Computed values

formula, space group, functional, relative total energy (Imm2 phase taken as zero) [meV atom⁻¹]
SnS, P63/mmc, MACE-MPA-0 (machine-learned potential), 94.76